Computed values

Calculations on a Zn atom (bonded to 5 O; 2.26 Å from the defect) at an O vacancy holding one H (charge -1; as H on metal; the missing O was bonded to 1 In, 1 Ga and 2 Zn; nearest metals Ga at 1.2 Å, Ga at 1.7 Å, Ga at 2.8 Å, Zn at 3.0 Å and In at 3.3 Å) in non-crystalline InGaZnO$_4$ formed by cooling at 3 kelvin per picosecond with r2SCAN meta-GGA (remark: such values missed their lab check; a learned potential made the glass; it may ionize in a larger cell; metals trap two of the electrons, and in HSE06 such forms are almost never as stable as charge +1; the sign means little, as η is near 1) yield a nuclear quadrupole coupling constant C_Q of ⁶⁷Zn of -18.3 MHz and an electric-field-gradient (EFG) asymmetry η of 0.99.